Computed values

| Formula | Symmetry | Case | Method | Remark | γ$_{surf}$ [J/m²] |
|---|---|---|---|---|---|
| Ba3BiO | Pm-3m | (210) surface | DFT-r2SCAN | perhaps lowered by a distortion | 0.37 |
| Ge$_{3}$SeTe$_{2}$(10$\bar{1}$2) | #164 | - | r2SCAN+rVV10 | - | 0.33 |
| GaIn$_{3}$Sb$_{4}$(321) | #215 | - | r2SCAN+rVV10 | - | 0.46 |
| Ga$_{2}$S$_{2}$Te(130) | #9 | - | r2SCAN+rVV10 | - | 0.52 |
| Mg$_{2}$PSb$_{3}$Si$_{2}$(11$\bar{1}$) | #5 | - | DFT-r2SCAN | - | 0.60 |
| Ta6Zn7 | R-3m | (11-26) surface | DFT-r2SCAN | - | 2.39 |
| InNi$_{2}$Y$_{2}$(061) | #65 | without spin polarization | DFT-r2SCAN | - | 1.31 |
| CaCd$_{7}$O$_{8}$(11$\bar{2}$0) | #187 | - | DFT-r2SCAN | - | 0.92 |
| NiNb2O6 | Pbcn | (211) surface | r2SCAN+U | - | 1.08 |
| ScCoGe | Pnma | (102) surface, no spin | DFT-PBEsol | - | 1.87 |
| MgNi$_{6}$Pr$_{12}$(110) | #204 | without spin polarization | DFT-r2SCAN | - | 0.93 |
| AlLa$_{4}$LiO$_{8}$(010) | #65 | - | DFT-r2SCAN | - | 1.04 |
| CN$_{3}$Sc$_{8}$(01$\bar{1}$5) | #166 | - | DFT-r2SCAN | - | 1.52 |
| scheelite-type BaO$_{4}$W(114) | #88 | - | DFT-r2SCAN | - | 0.55 |
| C6N4 | P42/mnm | (20-1) surface | DFT-r2SCAN | - | 0.09 |
| In$_{5}$LiO$_{8}$(311) | #216 | - | DFT-r2SCAN | may be polar | 1.19 |